Q: What does DFT-HSE06 give for ordered ScTe0.5Se1.5 (space group P1) (-4.5% biaxial strain in (010), no Poisson relaxation)?
A: The calculated smallest direct gap is 0.966 eV.